compound	symmetry	theory	excess enthalpy over a mechanical mixture of Imm2 Pb2CdSSe2 and Imm2 Pb2CdTeSe2 [meV atom⁻¹]
Pb4Cd2TeSSe4	C2, No. 5	MS-PBEl	-0.183